Simulation summary

* barium zirconium oxide Ba₂Zr₇O₁₆ (space group R3̄), temperature: 300: HSE06 highest principal lattice thermal conductivity at 300 K from the Peierls–Boltzmann equation with the HSE06 hybrid functional 5.69 W/m·K, mean phonon thermal conductivity κph at 300 K for isotopically pure material (Boltzmann transport, HSE06) 4.80 W/m·K, 4-phonon scattering normalised by total scattering for heat-transporting modes at 300 K (phonon Boltzmann equation, HSE06 hybrid DFT) 3.9 %, mean free path above which phonons carry half of the heat at 300 K (Boltzmann transport, HSE06) 33.8 nm, lattice thermal conductivity κa at 300 K (Boltzmann transport, HSE06 hybrid functional) 4.34 W/m·K, HSE06-BTE κl ∥ b at 300 K 4.34 W/m·K
* orthorhombic calcium titanium oxide: HSE06 highest principal lattice thermal conductivity at 300 K from the Peierls–Boltzmann equation with the HSE06 hybrid functional 3.21 W/m·K
* Cu2HgSiSeS3 (space group Cm), temperature: 300: HSE06 highest principal lattice thermal conductivity at 300 K from the Peierls–Boltzmann equation with the HSE06 hybrid functional 2.01 W/m·K, mean phonon thermal conductivity κph at 300 K for isotopically pure material (Boltzmann transport, HSE06) 1.68 W/m·K, 4-phonon scattering normalised by total scattering for heat-transporting modes at 300 K (phonon Boltzmann equation, HSE06 hybrid DFT) 23.5 %, mean free path above which phonons carry half of the heat at 300 K (Boltzmann transport, HSE06) 81.9 nm, lattice thermal conductivity κa at 300 K (Boltzmann transport, HSE06 hybrid functional) 2.01 W/m·K, HSE06-BTE κl ∥ b at 300 K 1.94 W/m·K
* tin telluride Sn₅Te₆ (space group C2/m), temperature: 300: HSE06 (remark: without scattering by electrons; metallic, and in good metals electrons carry most of the heat; the lattice part leaves out scattering by electrons, so may be too high) highest principal lattice thermal conductivity at 300 K from the Peierls–Boltzmann equation with the HSE06 hybrid functional 1.29 W/m·K, mean phonon thermal conductivity κph at 300 K for isotopically pure material (Boltzmann transport, HSE06) 1.03 W/m·K, lattice thermal conductivity κa at 300 K (Boltzmann transport, HSE06 hybrid functional) 1.10 W/m·K, HSE06-BTE κl ∥ b at 300 K 0.93 W/m·K, lattice thermal conductivity along the c axis at 300 K (BTE, HSE06) 1.19 W/m·K
* columbite-type magnesium niobate: HSE06 highest principal lattice thermal conductivity at 300 K from the Peierls–Boltzmann equation with the HSE06 hybrid functional 7.68 W/m·K
* scandium silver sulfide Sc₃AgS (space group Cmcm), temperature: 300: HSE06 (remark: without scattering by electrons; metallic, and in good metals electrons carry most of the heat; the lattice part leaves out scattering by electrons, so may be too high) highest principal lattice thermal conductivity at 300 K from the Peierls–Boltzmann equation with the HSE06 hybrid functional 4.91 W/m·K, mean phonon thermal conductivity κph at 300 K for isotopically pure material (Boltzmann transport, HSE06) 4.18 W/m·K, lattice thermal conductivity κa at 300 K (Boltzmann transport, HSE06 hybrid functional) 4.91 W/m·K, HSE06-BTE κl ∥ b at 300 K 2.84 W/m·K, lattice thermal conductivity along the c axis at 300 K (BTE, HSE06) 4.65 W/m·K
* stishovite (SiO2) (space group P42/mnm): HSE06 highest principal lattice thermal conductivity at 300 K from the Peierls–Boltzmann equation with the HSE06 hybrid functional 125.74 W/m·K
* Ag2InGaTe2Se2 (space group C2), temperature: 300: HSE06 highest principal lattice thermal conductivity at 300 K from the Peierls–Boltzmann equation with the HSE06 hybrid functional 1.03 W/m·K, mean phonon thermal conductivity κph at 300 K for isotopically pure material (Boltzmann transport, HSE06) 0.92 W/m·K, 4-phonon scattering normalised by total scattering for heat-transporting modes at 300 K (phonon Boltzmann equation, HSE06 hybrid DFT) 25.9 %, mean free path above which phonons carry half of the heat at 300 K (Boltzmann transport, HSE06) 47.9 nm, lattice thermal conductivity κa at 300 K (Boltzmann transport, HSE06 hybrid functional) 1.01 W/m·K, HSE06-BTE κl ∥ b at 300 K 0.83 W/m·K
* barium lanthanum zinc oxide BaLa₂ZnO₅ (space group I4/mcm), temperature: 300: HSE06 highest principal lattice thermal conductivity at 300 K from the Peierls–Boltzmann equation with the HSE06 hybrid functional 2.28 W/m·K, mean phonon thermal conductivity κph at 300 K for isotopically pure material (Boltzmann transport, HSE06) 2.11 W/m·K, 4-phonon scattering normalised by total scattering for heat-transporting modes at 300 K (phonon Boltzmann equation, HSE06 hybrid DFT) 13.2 %, mean free path above which phonons carry half of the heat at 300 K (Boltzmann transport, HSE06) 11.2 nm, lattice thermal conductivity κa at 300 K (Boltzmann transport, HSE06 hybrid functional) 2.02 W/m·K, HSE06-BTE κl ∥ b at 300 K 2.02 W/m·K
* Cu2MgSiSe4 (space group Pmn21): HSE06 highest principal lattice thermal conductivity at 300 K from the Peierls–Boltzmann equation with the HSE06 hybrid functional 3.57 W/m·K
* Mg2InSbO6 (space group R3): HSE06 highest principal lattice thermal conductivity at 300 K from the Peierls–Boltzmann equation with the HSE06 hybrid functional 11.32 W/m·K
* Cu2HgIn2S5 (space group Cm), temperature: 300: HSE06 highest principal lattice thermal conductivity at 300 K from the Peierls–Boltzmann equation with the HSE06 hybrid functional 2.33 W/m·K, mean phonon thermal conductivity κph at 300 K for isotopically pure material (Boltzmann transport, HSE06) 1.88 W/m·K, 4-phonon scattering normalised by total scattering for heat-transporting modes at 300 K (phonon Boltzmann equation, HSE06 hybrid DFT) 27.6 %, mean free path above which phonons carry half of the heat at 300 K (Boltzmann transport, HSE06) 58.6 nm, lattice thermal conductivity κa at 300 K (Boltzmann transport, HSE06 hybrid functional) 1.58 W/m·K, HSE06-BTE κl ∥ b at 300 K 2.33 W/m·K